DFT results

When AuAg2Sn3 in P63/mmc is calculated with MS1 (remark: doubtful: it includes the strain energy of another functional's geometry), the formation energy per atom is -0.14 eV per atom.
When Pt2S3Te in P-1, triclinic is calculated with rev-vdW-DF2, the formation energy per atom is -0.41 eV per atom.
When CuInCs4As2 in C2/m, monoclinic is calculated with PET-OMAD-S (machine-learned potential), the formation energy per atom is -0.22 eV per atom.
When Zn5SnSe2Te4 in P3m1, trigonal is calculated with PET-MAD-S 1.6 (machine-learned potential), the formation energy per atom is -0.55 eV per atom.
We ran rVV10 on Co5Nb3Ti2 in P4/mmm, tetragonal (remark: doubtful: it includes the strain energy of another functional's geometry) and found that its formation energy per atom is -0.23 eV per atom.
We ran PET-OMat-S (machine-learned potential) on Co2PtTi in P21/m, monoclinic and found that its formation energy per atom is -0.46 eV per atom.
We ran SevenNet-l3i5 (machine-learned potential) on Cu2Mg3O5 in Immm, orthorhombic and found that its formation energy per atom is -1.59 eV per atom.
When AlW2ZrC4 in C2/m, monoclinic is calculated with BLYP, the formation energy per atom is -0.26 eV per atom.
We ran PBEsol on NaYBaSe3 in Cmcm, orthorhombic and found that its formation energy per atom is -1.69 eV per atom.
We ran MACE-MPA-0 (machine-learned potential) on Nb2Re2S5Te3 in P3m1 (remark: doubtful: it includes the strain energy of another functional's geometry) and found that its formation energy per atom is -0.46 eV per atom.
When C22H12Se4 in P-1, triclinic is calculated with r2SCAN+rVV10, the formation energy per atom is 0.09 eV per atom.
When Al4Ga2P3Sb3 in P-4m2, tetragonal (P-4m2 ordering, 44% unlike pairs) is calculated with PBEsol, the formation energy per atom is -0.24 eV per atom.
When Ag2SO3 in P21/c, monoclinic is calculated with LDA (remark: doubtful: it includes the strain energy of another functional's geometry), the formation energy per atom is -0.90 eV per atom. In the lab, Ag2SO3 (P21/c) shows a formation enthalpy of -116 kcal/mol.
We ran PBEsol on Al2Pd5Np in I4/mmm, tetragonal (remark: not the ground state) and found that its formation energy per atom is -0.63 eV per atom.
We ran LDA on Au2Ni in Cmmm, orthorhombic (remark: doubtful: it includes the strain energy of another functional's geometry) and found that its formation energy per atom is 0.13 eV per atom.
When MnPbIn2Cl6 in R-3, rhombohedral is calculated with PBEsol, the formation energy per atom is -0.97 eV per atom.